Computed values

| Compound | Case | Functional | Remark | ΔE<sub>seg</sub> vs. mid-slab site (< 0 if segregation is favored) [eV per Al] |
|---|---|---|---|---|
| vacuum-separated ZrO<sub>2</sub> (101) slab containing 6 cation planes and constructed from the tetragonal structure (space group P42/nmc) | 1 Al on Zr sites and 1 F on O sites per 45 Å² cell, second cation layer from the surface, unterminated, Miller indices referred to a 3.6 × 3.6 × 5.2 Å cell | one-shot HSE06 on r²SCAN+rVV10 orbitals and geometries | the same calculation in r2SCAN+rVV10 missed its lab check | -0.299 |
| freestanding (110)-oriented rutile TiO<sub>2</sub> (P42/mnm) film 6 cation layers thick | Al,F co-doped 2×1 cell, 1 Al on Ti and 1 F on O per 38 Å² cell, bare, dopants in the second cation layer | one-shot HSE06 on r²SCAN+rVV10 orbitals and geometries | the same calculation in r2SCAN+rVV10 missed its lab check | -0.205 |
| a free-standing (0001) film of 7 cation layers cut from wurtzite (P63mc) GaN | 2×2 cell, with 3 × (OH⁻ added on the positive face and H⁺ added on the negative face), doped with 1 Al for Ga per 35 Å² cell, dopants in the outermost cation layer at the polarization's positive face | one-shot HSE06 on r²SCAN+rVV10 orbitals and geometries | the same calculation in r2SCAN+rVV10 missed its lab check | -0.516 |